Calculated properties

Task: estimate the HSE06@PBE result for a 2D sheet of TlI.
Answer: EA 2.5 eV